Calculated properties

1. RbO3Cl [R3m, No. 160]: PBE (remark: doubtful) lattice parameter c 9.220 Å [experiment: a = 6.09, c = 8.13 Å (G0_7 type)]
2. CsKPt4Se6 [R3m]: PBEsol (remark: doubtful) lattice parameter c 20.14 Å
3. alpha-lead monoxide: rev-vdW-DF2 (remark: doubtful) lattice parameter c 5.040 Å [experiment: a = 3.976, c = 5.023 Å (tetragonal)]
4. indium(III) fluoride [R-3c, No. 167]: PBEsol lattice parameter c 14.48 Å, ρ 4.670 g cm⁻³, mean distance to the closest neighbouring atom 2.080 Å, average distance from In to its 6 nearest neighbors 2.080 Å [experiment: a = 5.419, c = 14.43 Å (VF3 type), density 4.39 g/cm³ (hexagonal, 298 K)]
5. cristobalite silicon dioxide [P4_12_12, No. 92], F substituting for O (F_O), doped with 12.5% fluorine: LDA lattice parameter c 7.486 Å, mean dopant–neighbour distance over the 2 closest atoms 2.092 Å, change in average atomic volume 4.718 %
6. WMoTe4 [P-6m2], Sb substituting for W, 1 in 4: rev-vdW-DF2 lattice parameter c 14.56 Å, mean dopant–neighbour distance over the 6 closest atoms 2.993 Å, change in average atomic volume 5.122 %
7. W3MoTe7Se [Pm, No. 6]: PBE+D3(BJ) (remark: doubtful) lattice parameter c 13.42 Å, lattice angle β of the conventional cell 92.10 deg